DFT results

When rhombohedral Bi2Se3 (R-3m) is calculated with r2SCAN+D4, the formation energy is -0.4 eV per atom. Measurements on it find a formation enthalpy of -33.45 kcal/mol, or -0.2901 eV/atom (298 K, thermochemical measurement).
When BaCd(SO4)2 (P-3c1, no. 165) is calculated with HSE06 hybrid DFT, the calculated band gap is 6.4 eV.
When Cs3TiS4 (Pmm2, no. 25) is calculated with r2SCAN+rVV10, the net magnetic moment is 0.0 μB per atom.
We ran r2SCAN meta-GGA on RbK2As7 (Cc, no. 9) and found that its net magnetic moment is 0.0 μB per atom.